ordered RbNa2As0.5P0.5 (space group Pmm2) by HLE16 => electron effective mass m* 0.23 m0
ordered CsAu2As0.5P0.5 (space group Amm2) by r²SCAN => electron effective mass m* 0.21 m0
LiBaAlF6 (space group P312) by r²SCAN => electron effective mass m* 0.61 m0
LaCrCl3F3 (space group Fmm2) by r2SCAN+rVV10 (remark: doubtful) => electron effective mass m* 1.36 m0
Ag2GeTe3 (space group Cmc21) by r²SCAN (remark: doubtful: the gap is so narrow that the bands may be inverted) => electron effective mass m* 0.06 m0
Pb3O4 (space group Pbam) by GGA-PBEsol => electron effective mass m* 0.58 m0
NaAlP2Se6 (space group C2) by r2SCAN+rVV10 => electron effective mass m* 0.33 m0
RbAlO2 (space group I-42d) by WC => electron effective mass m* 0.38 m0
Mg5STe4 (space group I-4m2) by r²SCAN => electron effective mass m* 0.27 m0
Rb2TiBrCl5 (space group I4mm) by r²SCAN (remark: doubtful) => electron effective mass m* 2.56 m0
In4Hf3O12 (space group P1) by GGA-PBEsol => electron effective mass m* 0.32 m0
K4InCl5 (space group I4/m) by r2SCAN+D3(BJ) => electron effective mass m* 0.64 m0
Ag2CdSiS3Te (space group Cm) by rev-vdW-DF2 => electron effective mass m* 0.14 m0
Sc5AlN6 (space group Cmmm) by r²SCAN => electron effective mass m* 0.26 m0
SnGeS2Se2 (space group Cm), sheet, 2 layers by PBEsol+D3(BJ) (remark: doubtful: the gap is so narrow that the bands may be inverted) => electron effective mass m* 0.35 m0
CdI2-type SiS2, 2D form, 2 layers by rVV10 => electron effective mass m* 0.29 m0